CHGNet 0.3.0 (machine-learned potential) gives Mo3N7W4 (P-6m2) an atomic volume of 10.3 Å3/atom.